| Crystal | Symmetry | Case | Method | Surface energy [J/m²] |
|---|---|---|---|---|
| Al15 Ba2 Mg2 | R-3m, rhombohedral | (10-11) slab | r2SCAN+rVV10 | 0.88 |
| Li2 Mn1 S4 Si1 | I-4, tetragonal | (2 1 1) slab | r²SCAN | 0.63 |
| tin ditelluride (SnTe2) | I4/mcm, tetragonal | (2 0 1) slab | r2SCAN+rVV10 | 0.31 |
| Pd2 Si4 Th3 | C2/m, monoclinic | (0 0 1) slab | r²SCAN | 1.42 |
| Tb3Cu4Ge4 | Immm | (011) surface | r²SCAN | 1.37 |
| Ta6MnAl6 | R-3m | (10-11) surface | r²SCAN | 2.29 |
| Cd1 Mg1 S1 Se1 | Pca2_1, orthorhombic | (1 1 0) slab | r²SCAN | 0.48 |
| MoSi2-type Zr2Pd | I4/mmm, tetragonal | (1 1 0) slab | r2SCAN+rVV10 | 2.08 |